Computed values

Formula & Space group & Case & Functional & Remark & Result \\
\hline
monoclinic BiCa$_{4}$I$_{5}$ & C2/m & - & r2SCAN meta-GGA & - & lattice thermal conductivity in its best direction at 300 K by the Boltzmann equation in r2SCAN 1.59 W/(m K) \\
half-Heusler RhScTe & - & - & r2SCAN meta-GGA & - & shear modulus 52 GPa; Young's modulus 137 GPa \\
monoclinic K$_{2}$Sb$_{3}$Te$_{6}$ & C2/m & - & r2SCAN+rVV10 & - & spin polarisation of the current, negative for the minority spin 0.00 %; root-mean-square Fermi velocity 3.66 10⁵ m/s; lowest plasma frequency of any direction 0.54 eV; resistivity times mean free path 48.0 10⁻¹⁶ Ω m²; resistivity times mean free path, along the best axis 32.4 10⁻¹⁶ Ω m²; resistivity times mean free path, along the worst axis 729.0 10⁻¹⁶ Ω m² \\
rhombohedral RbTbTe2 & R-3m & (10-17) face & r2SCAN meta-GGA & - & surface energy 0.33 J/m² \\
Ho3S2 & R-3m & (01-18) surface & r2SCAN meta-GGA & - & surface energy 0.99 J/m² \\
orthorhombic Ru$_{2}$MgP & Cmcm & - & r2SCAN meta-GGA & - & magnetic moment 0.00 μB per atom \\
tetragonal Zr$_{2}$Si & I4/mcm & - & DFT (PBEsol) & - & logarithmic mean energy of the phonons that couple 21.1 meV; product of λ and the phonons' mean square energy 122 meV² \\
Cd4ZnTe5 & R3m & - & G0W0@r2SCAN, with spin-orbit coupling where it matters, averaged at 300 K, over all directions & - & mean hole mass by G0W0 0.511 mₑ \\
rhombohedral Pd$_{3}$NiCaO$_{8}$ & R$\bar{3}$m & (0001) surface & r2SCAN meta-GGA & - & surface energy 0.76 J/m² \\
orthorhombic AlGa$_{3}$Ca$_{3}$ & Imm2 & spin-orbit: if heavy & phonons alone in r2SCAN, at 300 K & - & phonon-limited resistivity at 300 K in r2SCAN, with any correction for spin-orbit coupling 55.09 μΩ cm; mean free path of electrons at 300 K in r2SCAN, with any correction for spin-orbit coupling 3.7 nm \\
monoclinic GaMnCuS$_{3}$ & Cm & temperature: 600 & Boltzmann equation in r2SCAN & - & mean width of the phonons, as a share of their frequency, at 600 K by the Boltzmann equation in r2SCAN 5.80 % \\
hexagonal Ga$_{2}$NiZr$_{6}$ & P$\bar{6}$2m & - & r2SCAN, for the best-conducting or the mean polarisation & above a zero of ε1 at 3.13 eV that is too damped to count & energy of the lowest plasmon for the best-conducting or the mean polarisation 16.94 eV \\